{"formula": "B6 Co4 Fe3 Ni16", "sg": "F-43m, cubic", "xc": "DFT-r2SCAN", "bulk elastic modulus [GPa]": 237}
{"formula": "Ag1 In4 Li3 S8", "sg": "P-4, tetragonal", "xc": "DFT-r2SCAN", "bulk elastic modulus [GPa]": 44}
{"formula": "monoclinic ZrMo2O8", "sg": "C2/c, monoclinic", "xc": "DFT-r2SCAN", "bulk elastic modulus [GPa]": 96, "measured": "ZrMo2O8 (ε): bulk modulus = 74 GPa"}
{"formula": "Al2 Bi1 F1 O5 Pb1", "sg": "P4/m, tetragonal", "xc": "DFT-r2SCAN", "bulk elastic modulus [GPa]": 62}
{"formula": "O3 Sb1 Zr2", "sg": "P4/nmm, tetragonal", "xc": "DFT-r2SCAN", "bulk elastic modulus [GPa]": 161}
{"formula": "Ga1 Si23", "sg": "Pm-3n, cubic", "xc": "DFT-r2SCAN", "bulk elastic modulus [GPa]": 83}
{"formula": "CaSnTeO6", "sg": "Pna21", "xc": "r2SCAN+rVV10", "bulk elastic modulus [GPa]": 145}
{"formula": "O4 Pt1 Sn1", "sg": "Pnma, orthorhombic", "xc": "r2SCAN+rVV10", "bulk elastic modulus [GPa]": 148}
{"formula": "Lu1 Pd2 Sc1", "sg": "Fm-3m, cubic", "xc": "DFT-r2SCAN", "bulk elastic modulus [GPa]": 115}
{"formula": "Ag4 O13 Ru4", "sg": "R-3m, rhombohedral", "xc": "DFT-r2SCAN", "bulk elastic modulus [GPa]": 143}
{"formula": "Ca4 Mg4 O24 Pb4 Te1 W3", "sg": "P1, triclinic", "xc": "r2SCAN+rVV10", "bulk elastic modulus [GPa]": 147}
{"formula": "H2Si2C2O", "sg": "P-3m1, trigonal", "xc": "r2SCAN+rVV10", "bulk elastic modulus [GPa]": 70}
{"formula": "Cu3 O1 P1 Se3", "sg": "Cm, monoclinic", "xc": "DFT-r2SCAN", "bulk elastic modulus [GPa]": 52}
{"formula": "Cu1 In11 O48 W12", "sg": "C2/m, monoclinic", "xc": "r2SCAN+U", "bulk elastic modulus [GPa]": 207}
{"formula": "F12 H12 N3 Na1 Sn4", "sg": "P1, triclinic", "xc": "DFT-r2SCAN", "bulk elastic modulus [GPa]": 17}
{"formula": "C5 Ru2 Ti6", "sg": "R-3m, rhombohedral", "xc": "DFT-r2SCAN", "bulk elastic modulus [GPa]": 243}
{"formula": "La2 O3 Y1", "sg": "P-3m1, trigonal", "xc": "DFT-r2SCAN", "bulk elastic modulus [GPa]": 135}
{"formula": "Ir7 Ni2 Rh3 W4", "sg": "P-4m2, tetragonal", "xc": "DFT-r2SCAN", "bulk elastic modulus [GPa]": 337}
{"formula": "Cu1 N3 Th2", "sg": "Immm, orthorhombic", "xc": "DFT-r2SCAN", "bulk elastic modulus [GPa]": 179}
{"formula": "WRu2Ir", "sg": "P4/mmm", "xc": "DFT-r2SCAN", "bulk elastic modulus [GPa]": 352}
{"formula": "Ca3Lu2O6", "sg": "P-3m1", "xc": "DFT-r2SCAN", "bulk elastic modulus [GPa]": 133}
{"formula": "Fe3 Mn3 Ni2 Zr4", "sg": "C2/m, monoclinic", "xc": "DFT-r2SCAN", "bulk elastic modulus [GPa]": 125}
{"formula": "Sn2 Te5", "sg": "R-3m, rhombohedral", "xc": "r2SCAN+rVV10", "bulk elastic modulus [GPa]": 50}
{"formula": "Ga6ThTe8", "sg": "P63/mmc", "xc": "r2SCAN+D4", "bulk elastic modulus [GPa]": 23}